Calculated properties

We ran r2SCAN+rVV10 on AuSbS₂ [P-1] and found that its layer thickness d (between outermost atomic centres) is 2.06 Å, its interlayer spacing in the crystal is 4.29 Å and its nearest atom-pair distance across the interlayer gap is 3.21 Å.

We ran r2SCAN+rVV10 on SnHfCl₆ [P-31c] and found that its layer thickness d (between outermost atomic centres) is 2.84 Å, its lattice strain on going from bulk to free-standing monolayer is 0.0 %, its interlayer spacing in the crystal is 5.72 Å and its nearest atom-pair distance across the interlayer gap is 3.56 Å.

When As₂Se₂S [R-3m] is calculated with r2SCAN+rVV10, the layer thickness d (between outermost atomic centres) is 6.24 Å, the lattice strain on going from bulk to free-standing monolayer is -0.2 %, the interlayer spacing in the crystal is 9.25 Å and the nearest atom-pair distance across the interlayer gap is 3.71 Å.

We ran r2SCAN+rVV10 on NaCSO₃Cl₃·H₂O [P2₁/c] and found that its layer thickness d (between outermost atomic centres) is 9.89 Å, its interlayer spacing in the crystal is 11.88 Å and its nearest atom-pair distance across the interlayer gap is 3.51 Å.